DFT results

- clean TiN(100) surface, reaction Ru(PhEt)(Et-chd) → Ru(PhEt)* + Et-chd* (Ru(PhEt)(Et-chd) = (1-ethyl-1,4-cyclohexadiene)(ethylbenzene)ruthenium) at a full inhibitor layer of butanal (bound by butanal → C4H7O* + ½ H2; 5.6 per nm²), cell footprint 1.78 nm², gas pressure set to 10 Pa: transition-state theory on optB88-vdW//r2SCAN+rVV10 (remark: not checked against measurements; from a constrained structure, not a true saddle; its electronic state is in doubt; with estimated vibrations) log k (base 10, k in s⁻¹) for the surface reaction from the adsorbed state at 250 °C -39.8
- Sc/Nb co-substituted Pca2₁ ZrO2 (Sc on 12.5% of cation sites, Nb on 12.5% of cation sites), 0 GPa, Zr24Sc4Nb4O64 quasirandom supercell, single configuration, single domain, 1-axis on the long axis, 3-axis on the polarization vector as defined from cubic fluorite: r2SCAN+rVV10 (remark: not checked against measurements) piezoelectric tensor component e33 -1.71 C/m², piezoelectric tensor component e31 -2.28 C/m², piezoelectric tensor component e32 -2.13 C/m², piezoelectric tensor component e15 -0.38 C/m², piezoelectric tensor component e24 0.76 C/m²
- Tl-doped SiGe (F-43m, 6.25% of Si sites substituted, 1.5×10²¹ cm⁻³), non-SOC calculation, ordered alloy host at its undoped r2SCAN lattice constants, periodic neutral impurity array: r2SCAN (remark: not checked against measurements) EV − EF 0.395 eV, εc − εF 0.953 eV
- CdTe (cadmium telluride) [F-43m], shear displacement of 1/2[1-10] across the (111) slip plane, on the shuffle plane, hole density nh = 2×10²⁰ /cm³ (free carriers): LDA on r2SCAN geometries (remark: not checked against measurements) unstable stacking-fault energy, also relaxed sideways 409 mJ/m²